Simulation summary

| formula | symmetry | system | method | remark | result |
|---|---|---|---|---|---|
| MoNbZrN3 | P-3m1 | titanium-for-molybdenum substitution, site fraction 1/8 | r²SCAN+D3(BJ) | - | substitutional energy -3.78 eV |
| La5InTe4 | I4/m | - | LDA | - | electronic density of states near the Fermi level (within about 0.4 eV) 0.477 states/eV per atom |
| GaNiYb (001) surface | Pnma | thickness t = 7.3 Å | r2SCAN | doubtful | electronic density of states near the Fermi level (within about 0.2 eV) 1.861 states/eV per atom |
| V5InC2 | Immm | - | PBEsol | - | formation energy per atom -0.32 eV atom⁻¹ |
| Ta5HfC6 | P-3m1 | zirconium-for-hafnium substitution, site fraction 1/4 | r²SCAN+SOC | - | electronic density of states near the Fermi level (within about 0.4 eV) 0.289 states/eV per atom |
| CmO2 | Fm-3m | - | HSE06 | doubtful | calculated bandgap energy 0.00 eV |
| Zn6TiZr5 (010) surface | Cmmm | thickness t = 20.7 Å | PBEsol | - | electronic density of states near the Fermi level (within about 0.2 eV) 0.612 states/eV per atom |
| AuFeHfSi2 | I-4m2 | - | PBEsol | - | volume 14.9 A^3/atom |